Simulation summary

HSE run on CaxSr1−xSiO3 (x = 0.875) in P-1, random solid solution finished: computed bandgap = 6.52 eV
r²SCAN run on Heusler YAu2In in Fm-3m, (100) surface, ending in half a plane of Au over YIn finished: outward relaxation of surface Au atoms relative to the slab center = -0.26 angstrom
r2SCAN+rVV10 run on CdGe(As1−xPx)2 (x = 0.896) in I-42d, random solid solution finished: V/N = 22.5 Å³/atom
r2SCAN+rVV10 run on Ba1 Bi2 Zn1 in I4/mmm, (103) face, half a layer of Bi termination above Ba finished: outward relaxation of surface Bi atoms relative to the slab center = 0.00 angstrom
r²SCAN run on O1 Zr4 in R-3, (0001) face, half a layer of O termination above 3 Zr, O, 3 Zr and O finished: work function φ = 4.15 eV
HSE run on NiC6N2H4Br2 in Pmc21, (010) face, H (out of HBr) termination above C (out of 3 C), H, H, 2 C (out of 3 C), Br (out of HBr) and CN, from the bulk band edges finished: E_vac − E_VBM = 5.15 eV
r²SCAN run on Ba1 O6 Ta2 in P-31m, neutral vacancy on the O sublattice, oxygen chemical potential at its upper limit finished: ΔEf = 6.20 eV
r²SCAN run on Ca1 Si1 Sr1 in Pnma, (100) face, Sr termination above Ca, from the bulk band edges finished: EA = 1.56 eV
r²SCAN run on CaSnTeO6 in P-31c, (0001) surface, ending in half a plane of Ca over 3 O, from the bulk band edges finished: EA = 2.41 eV
r2SCAN+U run on Ba2 F18 Ni7 in P-1, neutral vacancy on the F sublattice, F-rich chemical potentials, position 2i, (x, y, z) = (0.32, 0.51, 0.47) finished: change in total magnetization = -1 μB
r²SCAN run on Ba1 O3 Te1 in P21/m, (010) face, O termination above BaTeO, from the bulk band edges finished: EA = 2.85 eV
HSE run on F4 Ir1 in Fdd2, (001) face, 2 F termination above IrF2, from the bulk band edges finished: EA = 8.77 eV
DD-RSH-CAM run on ordered Mg0.25Zn0.75Se in P-43m, antisite Zn on the Se sublattice finished: E_ZPL (hole capture, initial charge +1) = 2.10 eV, reorganization energy for hole capture by the q = +1 defect = 0.69 eV, avg. phonon energy (h⁺ capture at q = +1) = 18 meV, HR factor S, lower limit (h⁺ capture, charge state +1) = 38.4, classical barrier for nonradiative hole capture in charge state +1 = 0.71 eV, free-to-bound emission peak (radiative hole capture, initial q = +1) = 1.41 eV
r²SCAN run on ErRuSi in Pnma, (101) surface, ending in Er over ErSi finished: mean of the two principal surface stresses (tension positive) = 1.8 N/m
r2SCAN+rVV10 run on Ag2 Cd1 Si1 Te4 in I-42m, neutral vacancy on the Ag sublattice, silver chemical potential at its upper limit finished: ΔEf = 0.20 eV
HSE run on Cu2HgSiSe2S2 in Pmn21, random solid solution finished: computed bandgap = 1.31 eV
HSE run on quartz (SiO2) in P3221, complex formed by Al on the Si site and an interstitial K atom finished: binding energy of the complex (positive means attraction) for Al_{Si}^{0} + K_{i}^{+} → (Al_{Si}–K_{i})^{+} = 0.51 eV, binding energy of the complex (positive means attraction) for Al_{Si}^{-} + K_{i}^{+} → (Al_{Si}–K_{i})^{0} = 1.27 eV
r²SCAN run on C5 Nb5 Ti1 in C2/m, (001) face, half a layer of Nb termination above NbC finished: specific surface energy = 2.69 J/m²
HSE run on As1 Cd1 Na1 in Pnma, antisite Cd on the As sublattice finished: (+/0) thermodynamic transition level above the valence band edge = 0.23 eV, (+/0) thermodynamic transition level below the conduction band edge = 0.00 eV
r2SCAN+rVV10 run on Ag2 Al2 Se1 Te3 in C2, (20-1) face, Ag termination above Se, from the bulk band edges finished: E_vac − E_VBM = 5.44 eV
r²SCAN run on Mn1 Pd1 Sb4 in P2/m, (101) face, Sb termination above Sb and MnPd finished: work function φ = 4.81 eV
HSE run on B2 Cd2 O5 in P-1, O self-interstitial finished: (+/0) thermodynamic transition level above the valence band edge = 0.83 eV, (+/0) thermodynamic transition level below the conduction band edge = 3.52 eV, (0/2-) thermodynamic transition level above the valence band edge = 1.96 eV, (0/2-) thermodynamic transition level below the conduction band edge = 2.40 eV
r²SCAN run on Al1 Au1 Dy1 in Pnma, (100) face, Dy termination above Al finished: specific surface energy = 1.45 J/m²
r²SCAN run on AgCu2SbSe4 in I-42m, (001) surface, ending in half a plane of Cu over 2 Se finished: mean of the two principal surface stresses (tension positive) = 0.1 N/m
r2SCAN+rVV10 with HSE06 band edges run on Bi1 Sb3 Te6 in Cm, antisite Bi on the Sb sublattice, 2a site at x = 0.69, y = 0, z = 0.9, growth conditions giving the lowest defect formation energy finished: defect formation energy at the valence band maximum (q = 0) = -0.02 eV
HSE run on alpha-Cu3V2O8, (011) face, Cu termination above O, from the bulk band edges finished: EA = 4.31 eV
r²SCAN run on Zr2Si in I4/mcm, dilute B solute on Si's site finished: solution enthalpy at the solid solubility limit = 0.94 eV, solute misfit volume = -7.9 Å³ per solute atom
HSE run on GexRu1−xTe (x = 0.933) in R3m, random solid solution finished: computed bandgap = 0.55 eV
r²SCAN run on V12CrSi3 in Pmmm, (100) surface, ending in V4Si2 over 2 V and, on the other side, ending in 2 V over V4CrSi finished: mean specific surface energy = 2.57 J/m², isotropic part of the mean tensile surface stress = 2.2 N/m
r2SCAN with HSE06 band edges run on O3 Sr1 Ti1 in Imma, antisite Ti on the Sr sublattice (remark: further charges may be stable; By its imaginary polar vibration the perfect crystal would distort at 0 K, and these numbers are for the undistorted form) finished: number of unpaired electrons in the +2 charge state = 0.00, number of unpaired electrons in the +1 charge state = 1
HSE run on C-type Y2O3, complex formed by Ca on the Y site and Ca on the Y site finished: (0/2-) thermodynamic transition level above the valence band edge = 1.13 eV, (0/2-) thermodynamic transition level below the conduction band edge = 4.53 eV
r²SCAN run on Ni7 Pt1 Si8 in P-1, (001) face, Ni4Si4 termination above Ni3PtSi4 finished: specific surface energy = 1.97 J/m²